Simulation summary

[GW (G0W0 from r2SCAN)] AlSc₂Y₂N₅ (space group R3m), +1% uniaxial strain along [1-100]: calculated electronic band gap = 0.86 eV
[M08-HX] Sc₂S₂Te (space group Immm), +4.5% biaxial strain in the (100) plane, other dimensions held: calculated electronic band gap = 3.95 eV
[r2SCAN-L] V₂SiSb₃ (space group P4̄m2), on the lattice of Ti2SiSb3: D(E) averaged from about 0.2 eV below to about 0.2 eV above E_F = 0.582 states/eV per atom
[r2SCAN] ZnTi₂Ge (space group P4/mmm): formation enthalpy = -0.44 eV atom⁻¹